Simulation summary

Cd2Mn3SSe4 (R3m, #160) by MACE-MPA-0 (machine-learned potential) (remark: not the ground state) -> bulk modulus B0 44 GPa
GaMg2Ru (Imm2, #44) by DFT (PBEsol) -> bulk modulus B0 87 GPa
Na2LiPSe4 (I-4) by PET-OMat-S (machine-learned potential) (remark: doubtful: the cell is unstable against strain in DFT) -> bulk modulus B0 23 GPa
Ba2SrZn (P4mm) by DFT (PBEsol) -> bulk modulus B0 14 GPa
AsN2SbV4 (P-6m2, #187) by DFT (PBEsol) -> bulk modulus B0 197 GPa
In4GaPAs4 (Imm2) by PET-OMat-S (machine-learned potential) -> bulk modulus B0 52 GPa
Mg3S7Zn4 (R3m, #160) by DFT (PBEsol) -> bulk modulus B0 68 GPa
Ba2BrClO2Zn (I4mm, #107) by GAM -> bulk modulus B0 38 GPa
AuBaLaTe3 (Cmcm, #63) by DFT (PBEsol) -> bulk modulus B0 38 GPa
PdPtSi2 (Pmn21, #31) by DFT (PBEsol) -> bulk modulus B0 184 GPa
LiPbRhTi (F-43m, #216) by PET-OMAD-S (machine-learned potential) -> bulk modulus B0 126 GPa
O8Si2TiW (Imm2, #44) by MACE-MPA-0 (machine-learned potential) -> bulk modulus B0 232 GPa
SSe2TeZn4 (Cmmm, #65) by SevenNet-l3i5 (machine-learned potential) -> bulk modulus B0 69 GPa
C6MoRuSi4 (P3m1, #156) by PET-OMat-S (machine-learned potential) -> bulk modulus B0 204 GPa
V3W2 (I4/mmm, #139) by PET-OMat-S (machine-learned potential) -> bulk modulus B0 219 GPa
BaMgBiF (P4/nmm) by r2SCAN meta-GGA -> bulk modulus B0 40 GPa
LaNaNbO6Sc (R3, #146) by HSE06 hybrid DFT -> bulk modulus B0 98 GPa
Rh (P63/mmc, #194) by DFT (PBEsol) -> bulk modulus B0 296 GPa [expt.: Rh (Fm-3m): bulk modulus = 270.4 GPa (298 K, isothermal)]
AlAs2Ga2In3P4 (C2, #5) by DFT (PBEsol) -> bulk modulus B0 71 GPa
Sc2VZn (P4/mmm, #123) by DFT (PBEsol) (remark: not the ground state; doubtful) -> bulk modulus B0 88 GPa
As3In5PSb (R3m, #160) by PET-OMat-S+D3(BJ) (machine-learned potential) -> bulk modulus B0 51 GPa
LaYAg2Te4 (P21) by DFT (PBEsol) -> bulk modulus B0 43 GPa
AuY3Zn2 (P-3m1, #164) by PET-OMAD-S (machine-learned potential) -> bulk modulus B0 71 GPa
As4Ba3P2Sr3 (P-62m, #189) by r2SCAN meta-GGA -> bulk modulus B0 41 GPa